Computed values

Q: What does r2SCAN meta-GGA give for melonite (NiTe₂)?
A: The crystal density is 7.43 g/cm3, the cohesion energy is 3.29 eV/atom and the DOS(E_F) is 0.51 per eV per atom.
In experiments on NiTe2 (P-3m1), the density is 7.74 g/cm³ (CdI2 type, powder, X-ray density).